DFT-PBEsol predicts that fluorite-type PuH2 (remark: not the ground state) has a N(E) within ~0.4 eV of EF of 1.730 states/eV per atom, a spin polarization ratio near the Fermi energy of 84.72 % and a largest atomic spin magnetic moment of 4.323 Bohr magnetons.
vdW-DF predicts that trigonal Mg3IrZn8 (P3m1) has a N(E) within ~0.4 eV of EF of 0.262 states/eV per atom.
hybrid DFT (HSE06) predicts that a neutral missing tin atom in orthorhombic Pd5CuSn2 (Pbam) (32-atom supercell) has a N(E) within ~0.4 eV of EF of 0.202 states/eV per atom.
BEEF-vdW gives hexagonal BaTiBi3 (P6_3/mmc) a N(E) within ~0.4 eV of EF of 0.654 states/eV per atom.
r2SCAN+SOC gives tetragonal VW2Ge3Si3 (I4mm) a N(E) within ~0.4 eV of EF of 0.266 states/eV per atom.
DFT-PBEsol predicts that a neutral missing oxygen atom (4-fold site) in rhombohedral Sc6BiO12 (R-3) (38-atom supercell) has a N(E) within ~0.4 eV of EF of 0.000 states/eV per atom.
DFT (r2SCAN) predicts that triclinic Au6Cu3Ga2 (P-1) has a N(E) within ~0.4 eV of EF of 0.277 states/eV per atom.
hybrid DFT (HSE06) predicts that orthorhombic Fe2Pt (Pnma) has a N(E) within ~0.4 eV of EF of 0.380 states/eV per atom, a spin polarization ratio near the Fermi energy of -38.34 % and a largest atomic spin magnetic moment of 3.376 Bohr magnetons.
DFT (LDA) gives an arsenic-for-sulfur substitution (site 4 of 5) in trigonal ZrMo3S5Te3 (P3m1) (substitution level 1/20) a N(E) within ~0.4 eV of EF of 0.287 states/eV per atom and a largest atomic spin magnetic moment of 0.000 Bohr magnetons.
r2SCAN+SOC gives a neutral missing magnesium atom in tetragonal Sr2Mg2SiGe (P4mm) (24-atom supercell) a N(E) within ~0.4 eV of EF of 0.325 states/eV per atom.
hybrid DFT (HSE06) predicts that Ca2ZrSnP4 (P2/m) has a N(E) within ~0.4 eV of EF of 0.157 states/eV per atom.
DFT-PBEsol gives orthorhombic Zr2N2Te (Cmcm) a N(E) within ~0.4 eV of EF of 0.125 states/eV per atom.
DFT (LDA) gives Zr substituting for Nb (8-fold site) in Nb3Ru4In (R-3m) (1 in 12) a N(E) within ~0.4 eV of EF of 0.976 states/eV per atom.
hybrid DFT (HSE06) gives a neutral Pd vacancy in SrPdZnGa2 (I-4m2) (25-atom cell) a N(E) within ~0.4 eV of EF of 0.402 states/eV per atom.
hybrid DFT (HSE06) gives neutral antisite zirconium on the copper sublattice in tetragonal MgZr4Cu (P4/mmm) (24-atom supercell) a N(E) within ~0.4 eV of EF of 0.755 states/eV per atom.
DFT (r2SCAN) predicts that an antimony-for-iron substitution in α-FeSi2 (substitution level 1/8) has a N(E) within ~0.4 eV of EF of 0.223 states/eV per atom, a spin polarization ratio near the Fermi energy of 31.92 %, a total spin moment ms of the cell of 5.903 Bohr magnetons and a largest atomic spin magnetic moment of 0.995 Bohr magnetons.
rVV10 gives a gold-for-tantalum substitution (site 2 of 2) in 4Hb-TaSe2 (substitution level 1/12) a N(E) within ~0.4 eV of EF of 0.602 states/eV per atom.
DFT (LDA) gives an arsenic-for-silicon substitution (next to 2 C) in tetragonal Si4C (I4_1/amd) (substitution level 1/40) a N(E) within ~0.4 eV of EF of 0.141 states/eV per atom.
revTPSS predicts that CaZr2Zn6 (P6/mmm) has a N(E) within ~0.4 eV of EF of 0.677 states/eV per atom.
DFT (r2SCAN) predicts that rhombohedral Y7Sc7TeSe13 (R3) has a N(E) within ~0.4 eV of EF of 0.551 states/eV per atom.
DFT (r2SCAN) gives YNi4InAl2 (C2/m) a N(E) within ~0.4 eV of EF of 0.603 states/eV per atom.
r2SCAN+D3(BJ)-ATM gives a neutral Te vacancy (site 2 of 2) in Hf5S2Se6Te2 (P3m1) (45-atom cell) a N(E) within ~0.4 eV of EF of 0.271 states/eV per atom.
DFT-PBEsol gives a cadmium-for-gallium substitution in orthorhombic Au2GaSn2 (Cmc2_1) (substitution level 1/6) a N(E) within ~0.4 eV of EF of 0.319 states/eV per atom.
hybrid DFT (HSE06) predicts that a zinc-for-aluminum substitution in tetragonal La2Ni4AlP3 (P-4m2) (substitution level 1/4) has a N(E) within ~0.4 eV of EF of 0.367 states/eV per atom.
optPBE-vdW predicts that Re substituting for Pd (site 2 of 2) in TiAl3-type Pd3In (I4/mmm) (1 in 24) has a N(E) within ~0.4 eV of EF of 0.592 states/eV per atom.
DFT (r2SCAN) predicts that a cobalt-for-tantalum substitution in trigonal TaSi2 (P3_112) (substitution level 1/9) has a N(E) within ~0.4 eV of EF of 0.302 states/eV per atom.
hybrid DFT (HSE06) predicts that a manganese-for-nickel substitution in orthorhombic BaNi2Cu3 (Cmcm) (substitution level 1/8) has a N(E) within ~0.4 eV of EF of 0.255 states/eV per atom, a spin polarization ratio near the Fermi energy of 6.21 %, a total spin moment ms of the cell of 8.497 Bohr magnetons and a largest atomic spin magnetic moment of 4.175 Bohr magnetons.
BEEF-vdW gives a gallium-for-arsenic substitution in trigonal Hf4Bi2SbAs (P-3m1) (substitution level 1/4) a N(E) within ~0.4 eV of EF of 0.411 states/eV per atom.
r2SCAN+SOC predicts that cubic Pd13Te3 (Fd-3m) has a N(E) within ~0.4 eV of EF of 0.586 states/eV per atom.
DFT-PBEsol predicts that a copper-for-palladium substitution in orthorhombic Co3PdNi4 (Pmm2) (substitution level 1/4) has a N(E) within ~0.4 eV of EF of 1.187 states/eV per atom, a spin polarization ratio near the Fermi energy of -65.04 %, a total spin moment ms of the cell of 31.36 Bohr magnetons and a largest atomic spin magnetic moment of 1.786 Bohr magnetons.
DFT (r2SCAN) gives a neutral Bi vacancy (site 1 of 2) in Ca8Bi5S (I-4) (28-atom cell) (remark: doubtful: the average over energy may be far from the value at the Fermi level itself, and can even change the other way) a N(E) within ~0.4 eV of EF of 0.105 states/eV per atom.
N12 predicts that Y3Ag3Al7Ge (P1) (far pair) has a N(E) within ~0.4 eV of EF of 0.395 states/eV per atom.